Simulation summary

crystal  space group  functional  magnetic moment per atom [Bohr magnetons per atom]
Ba2IrGa  Amm2  DFT (PBE)  0.00
AlBN2  R-3m  HSE06 hybrid DFT  0.00
Li3CaCu2  P6/mmm  r2SCAN meta-GGA  0.00
ZrCo3B2  P6/mmm  DFT (PBEsol)  0.00
Na4Be4AsP3  P-6m2  r2SCAN meta-GGA  0.00
YbPdSn2  Cmcm  r2SCAN meta-GGA  0.00
Hf2Te4O11Cl2  P-1  r2SCAN+rVV10  0.00
AgAuH2S2  P2/c  r2SCAN+D4  0.00
Mn2AgHg  Fm-3m  r2SCAN meta-GGA  0.00
SrSiTeO6  P312  r2SCAN meta-GGA  0.00
K2LuZn3Ge3  P3m1  r2SCAN meta-GGA  0.00
PbUO4  R-3m  r2SCAN meta-GGA  0.00
KZn4P3  R-3m  r2SCAN meta-GGA  0.00
CaGaAlAs2  R3m  r2SCAN+rVV10  0.00
α-Al2O3  R-3c  r2SCAN meta-GGA  0.00
KSnBO3  P-3m1  r2SCAN meta-GGA  0.00